First-principles data

Compound & System & Theory & Remark & Result \\
\hline
CH3CH* → CH3C* + H* step on the Si-terminated RhSi(011) slab (MnP prototype, axes b < a < c) & - & harmonic transition-state theory on optB88-vdW//rev-vdW-DF2 & the same calculation in rev-vdW-DF2 missed its lab check on barriers & log₁₀ of the forward rate constant kf (s⁻¹) at 200 °C 0.3; log₁₀ of the forward rate constant kf (s⁻¹) at 300 °C 2.6; log₁₀ of the forward rate constant kf (s⁻¹) at 400 °C 4.2; log₁₀(k_−1/s⁻¹), reverse step, per site with θ = 1 for each reacting adsorbate, T = 300 °C 8.6 \\
reaction MoH2Cp2* → MoHCp2* + H* on Mo(110) precovered with 1.1 (Cp) per nm² & A = 1.75 nm² & harmonic transition-state theory on optB88-vdW//rev-vdW-DF2 & the same calculation in rev-vdW-DF2 missed its lab check on clean surfaces' barriers; it may split as it lands; the barrier may be far too high, as the path may not begin at the reactant's lowest pose; only an estimate, as no saddle converged; may be too fast, as any rise to the separated fragments isn't counted & log₁₀ of the forward rate constant kf (s⁻¹) at 200 °C 10.1; log₁₀ of the forward rate constant kf (s⁻¹) at 300 °C 10.8; log₁₀ of the forward rate constant kf (s⁻¹) at 400 °C 11.2 \\
reaction Ni(tmeda)Cl* + AlH(CH3)2Cl* → NiH(tmeda)Cl* + Al(CH3)2Cl* on Al/Ni-terminated NiAl(110) & tmeda: tetramethylethylenediamine & harmonic transition-state theory on RPBE//rev-vdW-DF2 & an earlier saddle may be higher; further bonds break past the saddle & base-10 logarithm of the per-site forward rate constant in s⁻¹ at 200 °C and unit coverages 8.9; base-10 logarithm of the per-site forward rate constant in s⁻¹ at 300 °C and unit coverages 9.4; base-10 logarithm of the per-site forward rate constant in s⁻¹ at 400 °C and unit coverages 9.8; log₁₀(k_−1/s⁻¹), reverse step, per site with θ = 1 for each reacting adsorbate, T = 300 °C 3.3 \\
the reaction Mo((CH3)3CNH2)((CH3)3CN)(NH2)* → Mo((CH3)3CN)(NH2)* + (CH3)3CNH2* on Mo/N-terminated β-Mo2N(001) & - & harmonic transition-state theory on optB88-vdW//rev-vdW-DF2 & the same calculation in rev-vdW-DF2 missed its lab check on barriers; the saddle is mainly another motion than the bond's breaking & log₁₀ of the forward rate constant kf (s⁻¹) at 200 °C 9.2; log₁₀ of the forward rate constant kf (s⁻¹) at 300 °C 10.1; log₁₀ of the forward rate constant kf (s⁻¹) at 400 °C 10.7 \\
the reaction HCO* → CH* + O* on Si-terminated CoSi2(111) & - & harmonic transition-state theory on r2SCAN+rVV10//rev-vdW-DF2 & the same calculation in rev-vdW-DF2 missed its lab check on barriers & log₁₀ of the forward rate constant kf (s⁻¹) at 200 °C 1.6; log₁₀ of the forward rate constant kf (s⁻¹) at 300 °C 3.6; log₁₀ of the forward rate constant kf (s⁻¹) at 400 °C 5.0; log₁₀(k_−1/s⁻¹), reverse step, per site with θ = 1 for each reacting adsorbate, T = 300 °C 6.0 \\
surface reaction AlCl(ads) + H(ads) → Al(ads) + HCl(ads) on Al/Rh-terminated RhAl(110) & - & harmonic transition-state theory on rev-vdW-DF2 & this method missed its lab check on barriers; no saddle, and the path may rise further & base-10 logarithm of the per-site forward rate constant in s⁻¹ at 200 °C and unit coverages -10.3; base-10 logarithm of the per-site forward rate constant in s⁻¹ at 300 °C and unit coverages -6.1; base-10 logarithm of the per-site forward rate constant in s⁻¹ at 400 °C and unit coverages -3.2; log₁₀(k_−1/s⁻¹), reverse step, per site with θ = 1 for each reacting adsorbate, T = 300 °C 12.8 \\
dissociation of adsorbed SiHCH3 into adsorbed CH3 and SiH on the Si-terminated (112) surface of tetragonal MoSi2 & - & harmonic transition-state theory on rev-vdW-DF2 & this method missed its lab check on barriers & log₁₀ of the forward rate constant kf (s⁻¹) at 200 °C 1.8; log₁₀ of the forward rate constant kf (s⁻¹) at 300 °C 3.7; log₁₀ of the forward rate constant kf (s⁻¹) at 400 °C 5.0 \\
the reaction SiCl2I* → SiClI* + Cl* on Si-terminated C49-TiSi2(021) (axes a < c < b) & - & harmonic transition-state theory on RPBE//rev-vdW-DF2 & the surface itself rearranges; a bond is so stretched that an adsorbate may be little more than its pieces; the barrier may be far too high, as the path may not begin at the reactant's lowest pose & log₁₀ of the forward rate constant kf (s⁻¹) at 200 °C 9.2; log₁₀ of the forward rate constant kf (s⁻¹) at 300 °C 9.9; log₁₀ of the forward rate constant kf (s⁻¹) at 400 °C 10.4 \\